When an Al atom (bonded to 5 O at 1.75 to 2.01 Å; 3.0 Å from the defect's centre; 3.1 Å into the amorphous Al2O3 from the interface) at an O vacancy with added S (charge +6; 0.9 Å into the amorphous Al2O3 from the interface) in a stack of amorphous Al2O3 on amorphous InGaZn4O7 is calculated with PBEsol ΔSCF on HSE06 geometries (remark: atoms' shifts narrowly missed their lab check; one small model of the interface; includes a wider rearrangement of the stack; an unsure alignment; atoms move off their sites; the passivant doesn't stay bonded at the defect; the frozen core made Al's shifts 12% off in test molecules), the EB(Al 2p, with defect) − EB(Al 2p, same atom without defect) is 1.50 eV, the initial-state term of ΔEB(Al 2p) relative to the same atom in the defect-free model is 1.57 eV and the Al 2p ΔBE, final-state part (with defect minus without, same atom) is -0.07 eV.
We ran PBEsol ΔSCF on r²SCAN geometries on the C–H complex (C_As–Hᵢ) in AlAs (charge -2, atom: Al with 1 H at 1.79 Å, 1 C at 2.02 Å, 3 As at 2.53 to 2.74 Å and 1 Al at 2.79 Å, 1.8 Å from the defect) (remark: such values missed their lab check, which had only other elements; one k-point can split like atoms by about 0.3 eV) and found that its Al 2p binding energy shift with respect to the pristine bulk is -0.79 eV.
We ran r²SCAN ΔSCF on HSE06 geometries on an Al atom (bonded to 4 O at 1.75 to 1.82 Å; 1.3 Å from the defect's centre; 0.1 Å into the amorphous InGaZnO4 from the interface) at an O vacancy with added 2 Cl (charge 0; 0.9 Å into the amorphous InGaZnO4 from the interface) in a stack of amorphous Al2O3 on amorphous InGaZnO4 (remark: atoms' shifts narrowly missed their lab check; one small model of the interface; includes a wider rearrangement of the stack; the frozen core made Al's shifts 12% off in test molecules) and found that its EB(Al 2p, with defect) − EB(Al 2p, same atom without defect) is 0.43 eV.
We ran PBEsol ΔSCF on HSE06 geometries on an Al atom (bonded to 1 H at 1.69 Å and 3 O at 1.77 to 1.78 Å; bonded to the added H; 0.5 Å into the amorphous Al2O3 from the interface) at an O vacancy with added 2 H (charge +2; 0.6 Å into the amorphous Al2O3 from the interface) in a stack of amorphous Al2O3 on β-Ga2O3(-201) (remark: atoms' shifts narrowly missed their lab check; one small model of the interface; the glass has partly ordered; atoms move off their sites; the frozen core made Al's shifts 12% off in test molecules) and found that its EB(Al 2p, with defect) − EB(Al 2p, same atom without defect) is 0.34 eV, its initial-state term of ΔEB(Al 2p) relative to the same atom in the defect-free model is 0.57 eV and its Al 2p ΔBE, final-state part (with defect minus without, same atom) is -0.23 eV.
When the Al–vacancy complex (AlGe–VO) in α-quartz GeO₂ (space group P3₁21) (charge +1, atom: Al with 4 O at 1.70 to 1.97 Å, part of the defect) is calculated with HSE06 ΔSCF on r²SCAN geometries (remark: such values missed their lab check, which had only other elements), the Al 2p BE shift referenced to the aluminum-on-germanium defect with charge -1 is 1.85 eV.
We ran HSE06 ΔSCF on an Al atom (bonded to 4 O at 1.71 to 1.78 Å; 3.0 Å from the defect's centre; 5.8 Å into the amorphous Al2O3 from the interface at the Si face (0001) of 4H-SiC) at an O vacancy (charge +2; 2.9 Å into the amorphous Al2O3 from the interface at the Si face (0001) of 4H-SiC) in a stack of Al₂O₃ film on (0001)-oriented 4H-SiC (remark: atoms' shifts narrowly missed their lab check; one small model of the interface; includes a wider rearrangement of the stack; atoms move off their sites; the frozen core made Al's shifts 12% off in test molecules) and found that its EB(Al 2p, with defect) − EB(Al 2p, same atom without defect) is 0.26 eV.
When antisite Al on the N sublattice (AlN) in AlN (charge +4, atom: Al with 4 N at 2.05 to 2.14 Å and 5 Al at 2.45 to 2.49 Å, part of the defect) is calculated with PBEsol ΔSCF on r²SCAN geometries (remark: such values missed their lab check, which had only other elements; metastable, as the same atoms form a lower defect), the Al 2p binding energy shift with respect to the pristine bulk is 3.06 eV.
When the N–vacancy complex (NO–VLa) in rhombohedral AlLaO₃ (space group R3̄c) (charge +2, atom: Al with 5 O at 1.77 to 1.89 Å, 2.1 Å from the defect) is calculated with r²SCAN ΔSCF (remark: such values missed their lab check, which had only other elements), the Al 2p binding energy shift with respect to the pristine bulk is 0.30 eV, the initial-state contribution to the Al 2p core-level shift relative to the perfect crystal is 0.31 eV and the final-state contribution to the Al 2p core-level shift relative to the perfect crystal is -0.01 eV.
We ran r²SCAN ΔSCF on HSE06 geometries on an Al atom (bonded to 1 H at 1.73 Å and 4 N at 1.93 to 1.97 Å; bonded to the added H; 4.0 Å into the Al0.25Ga0.75N from the interface at the N face (000-1) of Al0.25Ga0.75N) at interstitial H (charge -1; 4.5 Å into the Al0.25Ga0.75N from the interface at the N face (000-1) of Al0.25Ga0.75N) in a stack of SiO₂/Al₀.₂₅Ga₀.₇₅N stack with interfaces on the polar Al₀.₂₅Ga₀.₇₅N faces (remark: atoms' shifts narrowly missed their lab check; one small model of the interface; the frozen core made Al's shifts 12% off in test molecules) and found that its EB(Al 2p, with defect) − EB(Al 2p, same atom without defect) is -0.68 eV.
We ran r²SCAN ΔSCF on HSE06 geometries on an Al atom (bonded to 4 O at 1.71 to 1.80 Å; 1.8 Å from the defect's centre; 1.8 Å into the amorphous Al2O3 from the interface) at an O vacancy (charge 0; at the interface) in a stack of Al₂O₃/In₀.₅Ga₀.₅As(001) stack (cation-terminated substrate) (remark: atoms' shifts narrowly missed their lab check; one small model of the interface; the alloy is an ordered stand-in; includes a wider rearrangement of the stack; its carriers may lie in a trap of the stack's own; atoms move off their sites; the frozen core made Al's shifts 12% off in test molecules) and found that its Al 2p chemical shift from the average binding energy in the bulk-like region of the amorphous Al₂O₃ in the absence of the defect is -0.17 eV.
We ran r²SCAN ΔSCF on the Y–H complex (Y_Al–Hᵢ) in sapphire (Al₂O₃) (charge -1, atom: Al with 1 H at 1.59 Å and 6 O at 1.91 to 2.10 Å, 1.6 Å from the defect) (remark: such values missed their lab check, which had only other elements) and found that its Al 2p binding energy shift with respect to the pristine bulk is -0.54 eV, its initial-state contribution to the Al 2p core-level shift relative to the perfect crystal is -0.33 eV and its final-state contribution to the Al 2p core-level shift relative to the perfect crystal is -0.21 eV.
When an Al atom (bonded to 8 Ti at 2.65 to 2.81 Å and 1 Y at 3.41 Å; bonded to the added Y; 0.3 Å into the electrode from the electrode's outer plane) at Y on Hf's site (2.9 Å into the monoclinic HfO2(001) from the electrode's outer plane) in a stack of metal-insulator-metal stack (monoclinic HfO₂(001), Ti₃AlC(001) electrodes) is calculated with PBEsol ΔSCF on r²SCAN geometries (remark: atoms' shifts narrowly missed their lab check; one small model of the interface; the stack's own moments are left out; the frozen core made Al's shifts 12% off in test molecules), the EB(Al 2p, with defect) − EB(Al 2p, same atom without defect) is -0.07 eV, the initial-state term of ΔEB(Al 2p) relative to the same atom in the defect-free model is -0.06 eV and the Al 2p ΔBE, final-state part (with defect minus without, same atom) is -0.01 eV.
When an Al atom (bonded to 5 O at 1.80 to 2.00 Å; 2.6 Å from the defect's centre; 3.3 Å into the amorphous Al2O3 from the interface) at an O vacancy (charge +2; 3.1 Å into the amorphous Al2O3 from the interface) in a stack of amorphous HfO₂ film on amorphous Al₂O₃ is calculated with r²SCAN ΔSCF on HSE06 geometries (remark: atoms' shifts narrowly missed their lab check; one small model of the interface; atoms move off their sites; the defect has rebonded away from its first site; the frozen core made Al's shifts 12% off in test molecules), the Al 2p chemical shift from the average binding energy in the bulk-like region of the amorphous Al₂O₃ in the absence of the defect is 1.16 eV.
When the Al–F complex (AlZr–FO) in ZrHfO₄ (space group Pc) (polar orthorhombic phase, Hf and Zr in alternate (001) planes, charge -2, on the O site with 2 Zr at 2.04 to 2.16 Å and 1 Hf at 2.13 Å, atom: Al with 5 O at 1.90 to 1.99 Å and 1 F at 1.92 Å, part of the defect) is calculated with PBEsol ΔSCF on r²SCAN geometries (remark: such values missed their lab check, which had only other elements), the Al 2p BE shift referenced to the aluminum-on-hafnium defect with charge -1 is 0.03 eV.
We ran PBEsol ΔSCF on HSE06 geometries on an Al atom (bonded to 3 N at 1.89 to 1.95 Å; 1.8 Å from the defect's centre; 5.8 Å into the Al0.25Ga0.75N from the interface at the metal face (0001) of Al0.25Ga0.75N) at an N vacancy (charge 0; spin moment 1 μB; 5.8 Å into the Al0.25Ga0.75N from the interface at the N face (000-1) of Al0.25Ga0.75N) in a stack of Si3N4 on the polar faces of Al0.25Ga0.75N (remark: atoms' shifts narrowly missed their lab check; one small model of the interface; the mean of any spin-split line; the frozen core made Al's shifts 12% off in test molecules) and found that its shift in the aluminum 2p core-electron binding energy from its mean inside the pristine Al₀.₂₅Ga₀.₇₅N is 0.00 eV.
When an Al atom (bonded to 1 H at 1.65 Å and 3 O at 1.71 to 1.74 Å; bonded to the added H; 2.3 Å into the amorphous Al2O3 from the interface) at an O vacancy with added 2 H (charge +2; 3.0 Å into the amorphous Al2O3 from the interface) in a stack of amorphous Al2O3 on amorphous SiO2 is calculated with HSE06 ΔSCF (remark: atoms' shifts narrowly missed their lab check; one small model of the interface; the frozen core made Al's shifts 12% off in test molecules), the Al 2p chemical shift from the average binding energy in the bulk-like region of the amorphous Al₂O₃ in the absence of the defect is 0.49 eV.